Simulation summary

Within DFT-PBEsol, Ba2TiNbO6 (P4/mmm, No. 123) is found to have a ΔEf of -3.09 eV/atom.
Within DFT-PBEsol, K2LuAgI6 (Fm-3m, No. 225) is found to have a ΔEf of -1.29 eV/atom.
Within PBE+D3, Al2TeSe (R3m, No. 160) is found to have a ΔEf of -0.53 eV/atom.
Within vdW-DF-C09, SnSi2O6 (C2, No. 5) is found to have a ΔEf of -2.29 eV/atom.
Within DFT-PBE, Ba3Sr3Pb2S2 (P-4m2, No. 115) is found to have a ΔEf of -1.03 eV/atom.
ZrNiSi4 (R-3m, No. 166) was studied in MACE-MPA-0 (machine-learned potential), where its ΔEf equals -0.38 eV/atom.
Mn2NiO3 (P-3m1, No. 164) was studied in DFT-PBE, where its ΔEf equals -1.08 eV/atom.
InLi3Se2 (Cmme, No. 67) was studied in PET-OMat-S (machine-learned potential), where its ΔEf equals -0.71 eV/atom.
Within DFT-PBE, Pd6MnO8 (Fm-3m, No. 225) (remark: doubtful) is found to have a ΔEf of -0.37 eV/atom.
CoNi3Ge4 (Pm, No. 6) was studied in MACE-MPA-0 (machine-learned potential), where its ΔEf equals -0.29 eV/atom.
HfZrO4 (P2_1/c, No. 14) was studied in DFT-PBE (remark: doubtful: it includes the strain energy of another functional's geometry), where its ΔEf equals -3.47 eV/atom.
Within DFT (LDA), Ni3Fe (Fm-3m) (remark: doubtful: it includes the strain energy of another functional's geometry) is found to have a ΔEf of 0.11 eV/atom.
Within SCAN, Fe2PtPd (P4/mmm) (remark: doubtful: it includes the strain energy of another functional's geometry) is found to have a ΔEf of -0.33 eV/atom.
Mg5Pb (R32, No. 155) was studied in MACE-MPA-0 (machine-learned potential), where its ΔEf equals -0.01 eV/atom.
Within DFT-PBEsol, KAgNiP2 (I-4m2, No. 119) is found to have a ΔEf of -0.18 eV/atom.
Fe3TlSe3 (P6_3/m, No. 176) was studied in PW91 (remark: doubtful: it includes the strain energy of another functional's geometry), where its ΔEf equals -0.28 eV/atom.
Pb4Sb2O (I4/mmm, No. 139) was studied in DFT-PBEsol, where its ΔEf equals -0.26 eV/atom.
Within DFT (r2SCAN), MoFeB8 (C2/m, No. 12) (remark: doubtful: it includes the strain energy of another functional's geometry) is found to have a ΔEf of -0.09 eV/atom.
YPt2CdP (P4/nmm, No. 129) was studied in DFT (LDA) (remark: doubtful: it includes the strain energy of another functional's geometry), where its ΔEf equals -0.65 eV/atom.
TaW3N4 (Amm2, No. 38) was studied in DFT-PBE, where its ΔEf equals -0.35 eV/atom.
Within DFT (LDA), CdVO3 (Cmcm, No. 63) (relaxed from Cmcm) is found to have a ΔEf of -2.00 eV/atom.
Within DFT-PBE, Tm2V6Mn2Fe9 (R-3m) is found to have a ΔEf of -0.03 eV/atom.
Within PW91, Ni2InAl (P4/mmm) (remark: doubtful: it includes the strain energy of another functional's geometry) is found to have a ΔEf of -0.30 eV/atom.
Hg2ZnS3 (P3m1, No. 156) was studied in DFT-PBE, where its ΔEf equals -0.32 eV/atom.
Within DFT (r2SCAN), Ba2AlNbO6 (P4/mmm, No. 123) (remark: doubtful: it includes the strain energy of another functional's geometry) is found to have a ΔEf of -3.18 eV/atom.
Within MACE-MPA-0 (machine-learned potential), TiNb2TaC4 (P2/m, No. 10) is found to have a ΔEf of -0.68 eV/atom.
Within MACE-MPA-0 (machine-learned potential), InGaS3 (R3c, No. 161) is found to have a ΔEf of -0.49 eV/atom.
Ca2ZrTaO6 (P4/mmm, No. 123) was studied in SevenNet-0 (machine-learned potential), where its ΔEf equals -2.93 eV/atom.
Within DFT-PBE, MgLiSn (F-43m, No. 216) is found to have a ΔEf of -0.11 eV/atom.
C3Si5 (P3m1) was studied in DFT-PBE, where its ΔEf equals 0.11 eV/atom.
Co4B3 (C2/c, No. 15) was studied in DFT-PBEsol (remark: doubtful: it includes the strain energy of another functional's geometry), where its ΔEf equals -0.32 eV/atom.
Ca2TiTaO6 (P4/mmm, No. 123) was studied in LAK (remark: doubtful: it includes the strain energy of another functional's geometry), where its ΔEf equals -3.30 eV/atom.